Computed values

Calculations on a W_Zr center in m-O2Zr (charge -1, spin 3/2, about C1 symmetry, nucleus: O with 2 Zr at 2.03 to 2.08 Å and 1 W at 2.06 Å, 2.06 Å from the atom with the most spin) with HSE06 yield an isotropic part of the ¹⁷O hyperfine tensor of -0.23 MHz, an anisotropic part b of the ¹⁷O hyperfine interaction (A∥ = a_iso + 2b) of 1.82 MHz, an eQV_zz/h at the ¹⁷O nucleus of -1.42 MHz, an asymmetry of the EFG tensor of 0.89, a N↑ − N↓ in the atom's Voronoi cell of 0.087 electrons and a site-projected net spin of p character (PAW sphere) of 0.018 electrons.

With harmonic transition-state theory on rev-vdW-DF2, we obtain for CH3OH* dissociation to CH2OH* + H* at the (100) surface of rhodium (remark: this method missed its lab check on barriers) a log10 k_f(200 °C) in s⁻¹ of 8.1, a log10 k_f(300 °C) in s⁻¹ of 8.7, a log10 k_f(400 °C) in s⁻¹ of 9.1, a log10 of the reverse rate coefficient in s⁻¹ per surface site at 300 °C, for unit coverages of the reacting species of 6.4 and a log10 of the probability of reaction per surface impingement from the gas at 300 °C of -1.7.